Simulation summary

Calculations on the recoil ejection of O from the surface of rearranged form of amorphous SiO2 with OH (kick along the outward normal to the O atom, which has 2 O-Si bonds to the surface and lies 1.59 Å below the highest atom, 1.45 nm² cell at 0 K, one trajectory after a recoil of 12.58 eV) with r2SCAN molecular dynamics (remark: a learned potential made the glass) yield an E_kin,⊥ of the O atom at 56.79 fs of 1.36 eV, an E_kin,⊥ of the O atom at 68.79 fs of 1.28 eV, an E_kin,⊥ of the O atom at 82.29 fs of 1.25 eV and an E_kin,⊥ of the O atom at 94.29 fs of 1.22 eV.

With harmonic transition-state theory on rev-vdW-DF2, we obtain for the reaction Ru(chd)(CO)3* → Ru(CO)3* + chd* on Ru(10-15) (chd: 1,3-cyclohexadiene) (remark: this method missed its lab check on barriers; it probably has a faster way to split; DFT didn't follow the whole path) a log10 kf(200 °C) in s⁻¹ of 5.8, a log10 kf(300 °C) in s⁻¹ of 7.2, a log10 kf(400 °C) in s⁻¹ of 8.1, a log10 kb (s⁻¹ per site, unit coverages) at 300 °C of -10.1 and a log10 of the reaction probability per gas-surface collision at 300 °C of 0.0.

With HSE06 (relaxed in HSE06) + transition-state theory with r2SCAN prefactors, we obtain for interstitial H in amorphous In-Ga-Zn oxide (In:Ga:Zn = 2:2:1) (168-atom sample no. 8) (remark: a learned potential made the glass; the activation energy is too high, to judge by measurements) an activation energy of the defect's diffusivity at charge +1, 100 to 400 °C of 1.30 eV and a log10 D0 (cm²/s), q = +1, 100–400 °C of -0.8.

With RPBE//r2SCAN+rVV10, we obtain for the reaction aniline → NHPh* + H* (by N-H scission) on disordered RuO2 layer on Ru(0001), with 3.8 OH per nm² (a model of ruthenium's native oxide) (1.57 nm² cell) (remark: r2SCAN+rVV10 missed its lab check on barriers; its electronic state is in doubt; one patch of a glass that a learned potential made) an Ea from the adsorbed state of 1.31 eV and a TS energy relative to separated reactants of 0.98 eV.